compound  symmetry  system  method  remark  result
homogeneous gas-phase silylation step BCl₃ + SiH₂Cl₂ → BCl₂SiHCl₂ + HCl  -  -  ωB97X-D3(BJ)  -  298 K reaction entropy at 1 bar 6.4 J/(mol K); ZPE correction to ΔH_rxn -5.5 kJ mol⁻¹
carbon dangling bond back-bonded to three silicon atoms near the interface of SiO₂ with the (112̄0) face of 4H-SiC  -  0.8 Å into the 4H-SiC from interface 2, total charge 0, reaction: C• + H2 → C-H + H  r2SCAN  one path at one site in one model; only H's modes are counted; the same calculation in HSE06 missed its lab check  ΔE_ZPE‡ (forward, H) -0.072 eV; ZPE correction to the forward barrier (D) -0.051 eV; ZPE(transition state) − ZPE(final state) for hydrogen -0.058 eV; change in reverse barrier height due to zero-point energy, D case -0.041 eV; zero-point vibrational energy (ZPVE) correction to the energy of reaction, with H -0.015 eV; ΔZPE of reaction for D -0.011 eV
the gas-phase abstraction Ti(N(CH3)2)3Cp + H → Ti(CH3NCH2)(N(CH3)2)2Cp + H2  -  -  PW6B95-D3(BJ)//ωB97X-D3(BJ)  the same calculation in ωB97M-V missed its lab check on activation energies  ΔH‡ (298 K, doublet path, vs. separated reactants) -6.1 kJ mol⁻¹
5-atom Sn cluster on bare β-Mo₂N(001)  -  adsorbed without reacting with the surface  PBEsol  the same calculation in r2SCAN+rVV10 missed its lab check  energy of the heaped or upright form less the flat-lying form 0.92 eV
*CH₃O → *HCHO + *H over W(110)  -  -  RPBE//rev-vdW-DF2  -  reaction barrier measured from the adsorbed reactant 0.90 eV
Th at the Σ5 (001) twist grain boundary in fcc Ir  -  one solute atom per 0.74 nm²  PBEsol  the same calculation in r2SCAN missed its lab check  segregation energy at the most stable site, relative to a substitutional site in bulk Ir (negative = favorable segregation) -2.20 eV
a free-standing (-111) film of 5 cation layers cut from monoclinic (P21/c) HfO2  -  at +1.5% biaxial strain, bare  r²SCAN on r²SCAN+rVV10 geometries  not checked against measurements  surface formation energy (mean of both faces, relative to the equally strained crystal) 1.3 J/m2; total energy referenced to the zero-strain bulk monoclinic phase (space group P21/c) 383.6 meV per cation; E_bulk(parent crystal, same strain) − E_bulk(monoclinic P21/c, unstrained) 13.1 meV per cation; absolute vacuum-level difference between the two surfaces 0.00 eV
rutile MgF2  P42/mnm  W on Mg's site  HSE06  -  ZPL energy for electron capture by the +2 charge state 5.70 eV; relaxation energy for electron capture in charge state +2 1.63 eV; average phonon energy for electron capture in charge state +2 74 meV; Huang–Rhys factor (lower bound) for electron capture in the +2 charge state 22.0; classical nonradiative multiphonon (NMP) barrier for electron capture in charge state +2 2.54 eV; luminescence band maximum for radiative capture of an electron by the defect with charge +2 4.07 eV
(NH₂ + H)/AlN(101̄0) at a coverage of one NH₂ on each surface Al and one H on each surface N  -  reaction N-AlMe(OiPr)* + N → N-AlMe(OCMe2)* + NH (hydrogen abstraction by a radical; following N-H* + AlMe2(OiPr) → N-AlMe(OiPr)* + CH4; the grafted Al is bonded to one N and one NH2 of the surface), A_cell = 0.93 nm²  RPBE//r²SCAN+rVV10  not checked against measurements  E(separated products) − E(separated reactants) 0.12 eV; energy change on going from infinitely separated reactants to surface-bound products, before any desorb 0.10 eV; gaseous product desorption energy 0.02 eV
H-passivated Si(110) slab, one H per top Si atom, with 6.4 H per square nanometre adsorbed on it  -  removal of one surface atom as SiH4(g), 1.25 nm² slab cell  r²SCAN+rVV10  not checked against measurements; a rebuilt layer, which a real surface needn't reach; an upper bound  ΔE_rem (minimum over sites found, any ligands supplied by the surface) 2.13 eV
polar orthorhombic (Pca21) ZrO2  -  (101) film at 0% biaxial strain  LDA  not checked against measurements  average clamped static dielectric constant 24.5; out-of-plane static dielectric constant at fixed strain 23.5; direction-averaged optical permittivity 5.50; long-axis (a) static dielectric constant, strain-clamped 21.3; ε22^S (static) 26.8; static dielectric constant along the polar c axis at fixed strain 25.5
rutile SnO2  P42/mnm  N on O's site, charge 0, spin 1/2, about C2v symmetry, nucleus: N with 3 Sn at 2.10 to 2.11 Å, part of the defect and with the most spin  PBEsol on HSE06 geometries  -  a_iso(¹⁴N) 23.6 MHz; b(¹⁴N) in A∥ = a + 2b 37.8 MHz; ¹⁴N nuclear quadrupole coupling constant 3.66 MHz; local spin population from Voronoi analysis 0.859 electrons
SiO₂(101) surface in the α-cristobalite phase with a silanol number of 4.9 OH/nm² (single silanols)  -  etch step (*O)3Si(OCH3) + HF(g) + H2O(g) → (*O)2SiF(OCH3) + *OH + H2O(g) (HF breaking the Si-O back bond, with H2O as the proton's relay), A_cell = 1.63 nm²  r²SCAN+rVV10  not checked against measurements; a better way to the gas may need less; the product is barely a minimum  desorption energy of the gas-phase product 0.59 eV
the reaction CH3CH(OH)CH2NCH2* → CH3CH(O)CH2NCH2* + H* on Ni-terminated δ-Ni2Si(100) (axes b < a < c)  -  -  r²SCAN+rVV10//rev-vdW-DF2  not checked against measurements  reaction energy with each species adsorbed separately -0.48 eV
a-Si₃N₄ slab terminated by NH₂ (4.3 nm⁻²) and NH (4.3 nm⁻²)  -  reaction N-H* + Zr(NMe2)4 → N-Zr(NMe2)3* + HNMe2 (Zr(NMe2)4 = tetrakis(dimethylamido)zirconium), cell footprint 1.16 nm², gas pressure set to 10 Pa  transition-state theory on optB88-vdW//r²SCAN+rVV10  r2SCAN+rVV10 missed its lab check on sticking probabilities; crowded by its periodic images; includes a surface proton's move; its edge-sharing tetrahedra may be unusually reactive; one patch of a glass that a learned potential made; the slab has a lower form  lg(r_net / s⁻¹) per site, competing pathways excluded, T = 150 °C 4.1; lg(r_net / s⁻¹) per site, competing pathways excluded, T = 250 °C 2.7; lg(r_net / s⁻¹) per site, competing pathways excluded, T = 350 °C 1.2; lg(r_net / s⁻¹) per site, competing pathways excluded, T = 450 °C 0.2
CH₃CH₂CH₂* → CH₃CH₂CH* + H* on the Si-terminated TaSi₂(101̄2) surface  -  -  harmonic transition-state theory on RPBE//rev-vdW-DF2  -  log10 of the forward rate coefficient in s⁻¹ at 200 °C 5.0; log10 of the forward rate coefficient in s⁻¹ at 300 °C 6.4; log10 of the forward rate coefficient in s⁻¹ at 400 °C 7.3; lg(k_rev/s⁻¹) at 300 °C, site-normalised, unit coverages 9.4
aqueous cleavage of the Si-C bond of SiF-CH2 at a corner of the cage Si4(CH2)6, whose other corners bear H (a cluster model of SiC) by acid hydrolysis with H3O⁺  -  3 additional explicit water molecules, 1 M etchant, direct pathway without adduct formation  PBE0-D3(BJ)/SMD//B3LYP-D4  this method missed its lab check; probably too high, as the hydronium must stay beside the bond  ΔG(separated reactants → reactant complex) at 25 °C 30.9 kJ mol⁻¹; Gibbs energy of the transition state relative to the separated reactants (Si-O forms, Si-C breaks and 4 H transfers, 25 °C) 187.9 kJ/mol; free energy of the product complex with respect to the isolated reactants at 25 °C -26.5 kJ mol⁻¹
wurtzite GaN  P63mc  vacancy of Ga next to a vacancy of N, net spin 2 μB at charge +2 and 1 μB at charge +1  HSE06  -  ε(2+/+) − Ev 0.80 eV; Ec − ε(2+/+) 2.42 eV
amorphous 2:2:1 indium-gallium-zinc oxide  -  O atom (neighbours Zn at 1.94 Å (which has 4 O), In at 2.14 Å (6 O), In at 2.22 Å (5 O), Ga at 2.24 Å (5 O)), sample 1, generated by quenching, no defect introduced, smeared by 1 eV, energy axis anchored to the peak position measured for ZnO  r²SCAN with a full core hole  not checked against measurements; a learned potential made the glass  σ_peak (O K-edge absorption, 1st of 4 peaks) 0.95 Mb; cross section at the 2nd of 4 maxima in the O K-edge NEXAFS 0.83 Mb; O K-edge XANES peak cross-section (peak 3 of 4) 0.80 Mb; oxygen K-edge X-ray absorption cross section at peak 4 of 4 0.34 Mb
polar orthorhombic (Pca21) HfO₂ with Er on 6.25% of the cation sites and compensating vacancies on 1.56% of the O sites  -  0 GPa, one Hf₃₀Er₂O₆₃ quasirandom supercell, spatially uniform +P to −P switching, cross-plane oxygen motion through Pbcm  LDA  the same calculation in r2SCAN+rVV10 missed its lab check; real films switch at far lower fields  intrinsic Ec from the steepest slope of the path (forward) 19.6 MV/cm; intrinsic coercive field from max. dE/dP along the path, backward switching 18.7 MV/cm
Mo(PhEt)2 adsorbed on Mo(110) precovered with 4.6 H per nm²  -  1.75 nm² cell, PhEt: ethylbenzene  rev-vdW-DF2  this method missed its lab check on clean surfaces  Ead (negative = bound) -1.95 eV; adsorption energy difference from the bare surface (positive if weaker) 0.25 eV
zinc-blende AlAs  -  rhodium substituting for aluminum  r²SCAN with HSE06 band edges + a polaron self-interaction correction  -  ZPL energy for electron capture by the +1 charge state 1.34 eV; relaxation energy for electron capture in charge state +1 0.25 eV; average phonon energy for electron capture in charge state +1 28 meV; Huang–Rhys factor (lower bound) for electron capture in the +1 charge state 8.9; classical nonradiative multiphonon (NMP) barrier for electron capture in charge state +1 1.19 eV; emission linewidth at 300 K for electron capture by the +1 charge state 0.28 eV
gas-phase reaction between MoOF₄ and HCl yielding the addition product Mo(OH)ClF₄  -  -  ωB97X-D3(BJ)  -  molar activation entropy from infinitely separated reactants along the singlet reaction path at 1 bar and 298 K -140.4 J/(mol K); ΔZPVE from the separated reactants to the singlet TS 0.1 kJ mol⁻¹
an extra Cu atom in amorphous GeSe2  -  charge +1, Fermi level at mid-gap, mean over cells' lowest sites  r2SCAN  not checked against measurements; a learned potential made the glass; the guest binds to a flaw of the glass in some cells; the glass settled further in some cells  formation energy with μ_Cu = E(bulk Cu) 0.10 eV; incorporation energy relative to an isolated Cu atom -3.79 eV